Simulation summary

[PET-OMAD-S+D3(BJ) (machine-learned potential)] ZnSiPSb (I2_12_12_1): polycrystalline shear modulus in the Voigt-Reuss-Hill approximation = 34.67 GPa, aggregate Young's modulus Y (VRH) = 89.86 GPa, maximum phonon frequency at Γ (simulation cell) = 442.3 1/cm, Poisson's ratio (Hill) = 0.296, longitudinal sound speed in the polycrystalline material = 5.055 km s⁻¹, S-wave velocity of the polycrystalline material = 2.721 km s⁻¹
[MACE-MPA-0 (machine-learned potential)] SrCu2GeP (I4mm): polycrystalline shear modulus in the Voigt-Reuss-Hill approximation = 39.92 GPa, aggregate Young's modulus Y (VRH) = 100.8 GPa, elastic stiffness coefficient c11 = 133.1 GPa, elastic stiffness coefficient c12 = 24.04 GPa, elastic stiffness coefficient c13 = 53.53 GPa, elastic stiffness coefficient c33 = 107.4 GPa